According to DFT-r2SCAN, polar Pca2₁ ZrO$_{2}$ containing Gd on 6.25% of cation sites together with compensating O-site vacancies on 1.56% of O sites ((111) film at -1% biaxial strain, one quasi-random Zr30Gd2O63 cell, uniform polarization reversal with oxygen crossing the cation planes, through Pbcm) (remark: not checked against measurements) has a switching barrier of 153.7 meV per formula unit, an energy of the reversed state relative to the start, with the dopants left in place of 23.8 meV per formula unit and a spontaneous polarization (half the charge switched along c) of 67.9 μC/cm².

According to DFT (LDA), polar orthorhombic (Pca21) ZrO2 with Gd on 6.25% of the cation sites, Ti on 3.12% of the cation sites and compensating vacancies on 1.56% of the O sites (stress-free, one quasi-random Zr29Gd2TiO63 cell, uniform polarization reversal with the polar and spacer layers swapping roles) (remark: not checked against measurements) has a switching barrier of 16.9 meV per formula unit, an energy of the reversed state relative to the start, with the dopants left in place of 9.8 meV per formula unit and a spontaneous polarization (half the charge switched along c) of 49.0 μC/cm².

At the r2SCAN+rVV10 level, wurtzite AlN with Sc on 33.3% of the cation sites (stress-free, one quasi-random Al32Sc16N48 cell, uniform polarization reversal through the layered hexagonal structure) (remark: not checked against measurements) shows a switching barrier of 81.8 meV per formula unit and an energy of the reversed state relative to the start, with the dopants left in place of 1.3 meV per formula unit.

According to DFT (LDA), Pca21-phase Hf$_{0.5}$Zr$_{0.5}$O$_{2}$ doped with 12.5% Gd and 6.25% Si (cation-site basis) and containing 3.12% compensating O vacancies (O-site basis) (stress-free, one quasi-random Hf13Zr13Gd4Si2O62 cell, lowest unconstrained path found for polarization reversal in 32 formula units) (remark: not checked against measurements; a more distorted form of the stress-free polar phase is lower) has a switching barrier of 82.3 meV per formula unit.

According to r2SCAN+rVV10, polar orthorhombic (Pca21) ZrO2 with Ga on 3.12% of the cation sites and Nb on 3.12% of the cation sites (stress-free, one quasi-random Zr30GaNbO64 cell, uniform polarization reversal with the polar and spacer layers swapping roles) (remark: not checked against measurements; the band's highest image may be no saddle; another path to the same state is lower) has a switching barrier of 86.7 meV per formula unit.

At the r2SCAN+rVV10 level, polar Pca2₁ HfO$_{2}$ containing Ca on 6.25% of cation sites together with compensating O-site vacancies on 3.12% of O sites (stress-free, one quasi-random Hf30Ca2O62 cell, uniform polarization reversal with the polar and spacer layers swapping roles) (remark: not checked against measurements) shows a switching barrier of 67.6 meV per formula unit, an energy of the reversed state relative to the start, with the dopants left in place of 44.2 meV per formula unit and a spontaneous polarization (half the charge switched along c) of 46.8 μC/cm².

According to DFT-r2SCAN, polar orthorhombic (Pca21) ZrO2 with Ge on 6.25% of the cation sites ((001) film at -1% biaxial strain, one quasi-random Zr30Ge2O64 cell, uniform polarization reversal with oxygen crossing the cation planes, through Pbcm) (remark: not checked against measurements) has a switching barrier of 153.5 meV per formula unit, an energy of the reversed state relative to the start, with the dopants left in place of 0.3 meV per formula unit and a spontaneous polarization (half the charge switched along c) of 77.3 μC/cm².

According to DFT-r2SCAN, polar orthorhombic (Pca21) Hf0.5Zr0.5O2 with C on 3.12% of the cation sites (stress-free, one quasi-random Zr16Hf15CO64 cell, lowest unconstrained path found for polarization reversal in 32 formula units) (remark: not checked against measurements) has a switching barrier of 64.5 meV per formula unit.

At the DFT (LDA) level, the polar Pca2₁ phase of HfO$_{2}$ with 12.5 cat.% Al and F on 6.25% of anion sites (stress-free, one quasi-random Hf28Al4O60F4 cell, uniform polarization reversal through the tetragonal structure) (remark: not checked against measurements; a more distorted form of the stress-free polar phase is lower; the tetragonal structure is distorted) shows a switching barrier of 48.1 meV per formula unit, an energy of the reversed state relative to the start, with the dopants left in place of 26.6 meV per formula unit and a spontaneous polarization (half the charge switched along c) of 45.7 μC/cm².

At the r2SCAN+rVV10 level, polar orthorhombic Hf$_{0.5}$Zr$_{0.5}$O$_{2}$ with Ti substituting for 6.25% of the cations ((111) film at -3% biaxial strain, one quasi-random Hf15Zr15Ti2O64 cell, uniform polarization reversal with oxygen crossing the cation planes, through Pbcm) (remark: not checked against measurements) shows a switching barrier of 103.8 meV per formula unit, an energy of the reversed state relative to the start, with the dopants left in place of -3.6 meV per formula unit, a spontaneous polarization (half the charge switched along c) of 64.7 μC/cm² and a spontaneous polarization (normal to the film) of 39.1 μC/cm².

According to DFT-r2SCAN, polar Pca2₁ Hf$_{0.5}$Zr$_{0.5}$O$_{2}$ containing Sm on 6.25% of cation sites together with compensating O-site vacancies on 1.56% of O sites (stress-free, one quasi-random Hf15Zr15Sm2O63 cell, uniform polarization reversal with the polar and spacer layers swapping roles) (remark: not checked against measurements) has a switching barrier of 48.3 meV per formula unit, an energy of the reversed state relative to the start, with the dopants left in place of 19.6 meV per formula unit and a spontaneous polarization (half the charge switched along c) of 45.7 μC/cm².

According to r2SCAN+rVV10, HfO$_{2}$ (polar orthorhombic, No. 29) doped with Ga and Nb on 12.5% and 12.5% of the cation sites respectively (stress-free, one quasi-random Hf24Ga4Nb4O64 cell, uniform polarization reversal through the tetragonal structure) (remark: not checked against measurements; the tetragonal structure is distorted) has a switching barrier of 20.0 meV per formula unit, an energy of the reversed state relative to the start, with the dopants left in place of -6.6 meV per formula unit and a spontaneous polarization (half the charge switched along c) of 39.7 μC/cm².

According to DFT-PBEsol, polar orthorhombic Hf$_{0.5}$Zr$_{0.5}$O$_{2}$ (S.G. 29, Pca21), 1.56% O site vacancies, uncompensated ((001) film at -2% biaxial strain, one quasi-random Hf16Zr16O63 cell, uniform polarization reversal with oxygen crossing the cation planes, through Pbcm) (remark: not checked against measurements) has a switching barrier of 123.5 meV per formula unit, an energy of the reversed state relative to the start, with the dopants left in place of 0.0 meV per formula unit and a spontaneous polarization (half the charge switched along c) of 65.3 μC/cm².

At the r2SCAN+rVV10 level, polar orthorhombic ZrO$_{2}$ with Ti substituting for 6.25% of the cations ((111) film at -2% biaxial strain, one quasi-random Zr30Ti2O64 cell, uniform polarization reversal with the polar and spacer layers swapping roles) (remark: not checked against measurements) shows a switching barrier of 32.9 meV per formula unit, an energy of the reversed state relative to the start, with the dopants left in place of 0.0 meV per formula unit, a spontaneous polarization (half the charge switched along c) of 59.0 μC/cm² and a spontaneous polarization (normal to the film) of 35.2 μC/cm².

At the DFT-r2SCAN level, wurtzite GaN containing 33.3 at.% scandium relative to total cations (stress-free, one quasi-random Ga32Sc16N48 cell, uniform polarization reversal through the layered hexagonal structure) (remark: not checked against measurements) shows a switching barrier of 211.4 meV per formula unit and an energy of the reversed state relative to the start, with the dopants left in place of 0.6 meV per formula unit.

According to r2SCAN+rVV10, polar orthorhombic (Pca21) ZrO2 with Mg on 3.12% of the cation sites and compensating vacancies on 1.56% of the O sites ((001) film at +2% biaxial strain, one quasi-random Zr31MgO63 cell, uniform polarization reversal with the polar and spacer layers swapping roles) (remark: not checked against measurements; the path passes a structure below both polar states) has a switching barrier of 18.0 meV per formula unit.